Simulation summary

According to DFT (r2SCAN), rhombohedral In3Te2 (R-3m, No. 166) has a volume of 31 Å³ per atom. According to r2SCAN+rVV10, cubic GaSn2Bi (Fm-3m, No. 225) has a volume of 26 Å³ per atom. At the DFT (r2SCAN) level, rhombohedral ThUC2 (R-3m, No. 166) shows a volume of 17 Å³ per atom. At the DFT (r2SCAN) level, EuY2O4 (Fd-3m) shows a volume of 16 Å³ per atom. At the hybrid DFT (HSE06) level, rhombohedral Ca2TmSbO6 (R-3, No. 148) shows a volume of 13 Å³ per atom. According to r2SCAN+rVV10, Ba3Cd2Bi2Sb2 (C2/m) has a volume of 36 Å³ per atom. According to DFT (r2SCAN), orthorhombic GaPSe2S2 (P222, No. 16) has a volume of 29 Å³ per atom. At the DFT (r2SCAN) level, monoclinic Cu2HgGeSe3S (Cm, No. 8) shows a volume of 22 Å³ per atom.